First-principles data

r2SCAN+D3(BJ) predicts that C₆H₈N₈O₈ [C2/m] (at 1.5 GPa) has a harmonic mean of the directional hole effective masses of 1.158 m_0.
r²SCAN predicts that palmierite-type Ba₃Nb₂O₈ has a harmonic mean of the directional hole effective masses of 1.709 m_0.
r²SCAN predicts that TiMnIrSn [F-43m] has a harmonic mean of the directional hole effective masses of 0.360 m_0, a Voigt–Reuss–Hill shear modulus of 111.7 GPa, a Young's modulus (Voigt–Reuss–Hill average) of 285.9 GPa, a single-crystal elastic constant C11 of 349.8 GPa and a single-crystal elastic constant C12 of 150.7 GPa.
HSE06+D3 gives H₅NCl₂ [Imm2] (+3.6% shear, axes [010] and [001]) (remark: doubtful) a harmonic mean of the directional hole effective masses of 1.783 m_0.
LDA gives Mg3Cd2HgSe6 [P3m1] (at 2 GPa) a harmonic mean of the directional hole effective masses of 0.308 m_0.
GLLB-SC gives hexagonal delafossite ScCuO₂ (under uniaxial strain of +1.5% in the [0001] direction) (remark: doubtful) a harmonic mean of the directional hole effective masses of 5.760 m_0.
HSE06+D3 predicts that C₇H₉NO₂S [P1] (remark: doubtful) has a harmonic mean of the directional hole effective masses of 4.246 m_0.
PBEsol predicts that KPbF₃ [Pm3̄m] has a harmonic mean of the directional hole effective masses of 0.318 m_0, a Voigt–Reuss–Hill shear modulus of 14.79 GPa, a Young's modulus (Voigt–Reuss–Hill average) of 39.96 GPa, a single-crystal elastic constant C11 of 99.81 GPa and a single-crystal elastic constant C12 of 17.03 GPa.
revTPSS gives CaZnO₂ [Pmmn] a harmonic mean of the directional hole effective masses of 0.873 m_0.
LDA predicts that Mg3Hg2Se5 [I-4m2] (+1.5% biaxial strain in the (001) plane) has a harmonic mean of the directional hole effective masses of 0.290 m_0.
r2SCAN+D3(BJ) gives HfH2Se2 [C2/m] (remark: doubtful) a harmonic mean of the directional hole effective masses of 0.295 m_0.
WC gives MgBe₃Se₄ [P4̄3m] a harmonic mean of the directional hole effective masses of 0.427 m_0.
r²SCAN predicts that Zn₂ScPN₄ [I4̄] has a harmonic mean of the directional hole effective masses of 1.393 m_0.
PBEsol predicts that TiMnO₄ [P2₁/c] (remark: doubtful) has a harmonic mean of the directional hole effective masses of 1.824 m_0.
TASK gives Pb₃Nb₂O₈ [R3̄m] a harmonic mean of the directional hole effective masses of 0.987 m_0.
SOGGA predicts that Sr2HfPtO6 [C2/m] (at 10 GPa) (remark: doubtful) has a harmonic mean of the directional hole effective masses of 2.869 m_0.
r²SCAN predicts that RaTiF₆ [R3̄m] has a harmonic mean of the directional hole effective masses of 3.403 m_0.
r2SCAN+rVV10 gives C₆H₄F₈N₂O₆ [P1̄] (under uniaxial strain of -1.5% in the [100] direction) (remark: doubtful) a harmonic mean of the directional hole effective masses of 4.691 m_0.
r2SCAN+D3(BJ) gives C2H8IN [C2/m] (at 3 GPa) (remark: doubtful) a harmonic mean of the directional hole effective masses of 2.648 m_0.
HSE06 predicts that ScAg₃As₂O₈ [C2/m] ((100)-plane biaxial strain: +2.4%, cell clamped out of plane) (remark: doubtful) has a harmonic mean of the directional hole effective masses of 2.761 m_0.
TASK predicts that Mg₂Ga₂O₅ [P6₃/mmc] (in the unit cell of Mg₂In₂O₅) (remark: doubtful) has a harmonic mean of the directional hole effective masses of 5.269 m_0.
LDA predicts that SrHfSn2O6 [F-43m] (remark: doubtful) has a harmonic mean of the directional hole effective masses of 0.973 m_0.
mBEEF gives GaS [R3̄m] (at 4 GPa) a harmonic mean of the directional hole effective masses of 0.408 m_0.
r²SCAN gives MgBe₄SSe₄ [R3m] a harmonic mean of the directional hole effective masses of 0.627 m_0.